Simulation summary

[DFT (PBEsol)] tetragonal MgZr2As2 (#127), (100) surface plane, film thickness 14.6 Å: work function Φ = 4.04 eV
[DFT (r2SCAN)] PdAuSn6Sb2, (100) film, about 12 Å thick (on the ordered crystal's own axes), with Pb for the outermost Sn: work function Φ = 3.74 eV